Computed values

## NbV4Ir (F-43m)
optPBE-vdW results
volume: 14 Å^3/atom

## Hf3Ti3CN2 (P31m)
PET-OMat-S (machine-learned potential) results
volume: 14 Å^3/atom